Calculations on La2NiP2Pd [P-6m2] with DFT (r2SCAN) yield a C11 of 191 GPa, a C12 of 90.4 GPa, a C13 of 75.9 GPa, a C33 of 148 GPa and a C44 of 46.7 GPa.
With r2SCAN+U, we obtain for MnNi2O24P6V3 [P1] a C24 of -11.3 GPa, a C25 of 1.4 GPa, a C26 of -25.6 GPa, a C34 of -11.1 GPa, a C35 of -16.3 GPa and a C36 of -9.1 GPa.